Computed values

crystal; symmetry; method; average Bader atomic charge, Au [e]; average Bader atomic charge, Al [e]
purple plague; No. 225; r²SCAN; -3.81; 1.90